Computed values

| compound | space group | system | theory | result | experiment |
|---|---|---|---|---|---|
| Nb4C3N | R-3m | - | r2SCAN | mean atomic volume 11 A^3/atom | - |
| Al2NbC3 | R-3m, #166 | - | r2SCAN+rVV10 | mean atomic volume 11 A^3/atom | - |
| spinel Mn2MgO4 | I41/amd, #141 | - | r2SCAN+U | calculated VBM–CBM gap 1.7 eV | - |
| ScPrSiO5 | P-1, #2 | - | r2SCAN | heat of formation -3.5 eV atom⁻¹ | - |
| Li6Mn2ON2S | Pc | - | r2SCAN | bulk modulus 67 GPa | - |
| Rh3TaGe3 | Pmc21, #26 | NSP calculation | r2SCAN | heat of formation -0.4 eV atom⁻¹ | - |
| MnReGe2 | P21, #4 | - | r2SCAN | heat of formation 0.0 eV atom⁻¹ | - |
| LiBC7 | Pnma, #62 | - | BEEF-vdW | heat of formation -0.1 eV atom⁻¹ | - |
| PdMgC | P-3, #147 | - | r2SCAN | net spin moment 0.0 μB/atom | - |
| Ni3Cr3V | P21/m, #11 | - | r2SCAN | heat of formation 0.0 eV atom⁻¹ | - |
| V3Se5 | C2/m | - | r2SCAN+rVV10 | density ρ 5.67 g/cc; formation energy ΔE_cp relative to the most competing phases 5 meV atom⁻¹; density of states at the Fermi level 0.22 per eV per atom | - |
| AlPO4 | Cc, #9 | - | r2SCAN | heat of formation -2.7 eV atom⁻¹ | AlPO4 (phase not stated): formation enthalpy = -1733.8 kJ/mol (single crystal, 298 K) |
| BiAgCs2 | Cmcm, #63 | - | HSE06 | calculated E_g^dir 1.32 eV; calculated band gap in the presence of spin-orbit coupling 1.03 eV | - |
| TiNiBaO4 | Pmc21, #26 | - | r2SCAN+U | density ρ 5.88 g/cc; formation energy ΔE_cp relative to the most competing phases 225 meV atom⁻¹ | - |
| (02-21) BeCuCo3Si3 surface | R3, #146 | NSP calculation | r2SCAN | surface formation energy 2.2 J/m² | - |
| LaYMgO4 | P4/nmm | - | r2SCAN | density ρ 5.71 g/cc; cohesive energy 6.46 eV atom⁻¹ | - |
| Fe4SiAs3 | P63/mmc, #194 | - | r2SCAN | bulk modulus 113 GPa | - |
| Y3B4 | Immm, #71 | NSP calculation | r2SCAN | mean atomic volume 16 A^3/atom | - |
| RuAlBiTe5 | Pnma, #62 | - | r2SCAN+rVV10 | net spin moment 0.0 μB/atom | - |
| TaSc2FeS6 | I41/amd, #141 | - | r2SCAN+rVV10 | net spin moment 0.0 μB/atom | - |
| Ga4Pd7Co | Pm, #6 | - | LDA | density ρ 11.07 g/cc; formation energy ΔE_cp relative to the most competing phases 55 meV atom⁻¹; density of states at the Fermi level 0.41 per eV per atom | - |
| SnGa2O3 | Pm, #6 | - | r2SCAN+rVV10 | net spin moment 0.0 μB/atom | - |
| W2ScN5 | Cm, #8 | - | r2SCAN | mean atomic volume 14 A^3/atom | - |
| ZrCu3O4 | P-1, #2 | - | r2SCAN | calculated E_g^dir 0.50 eV | - |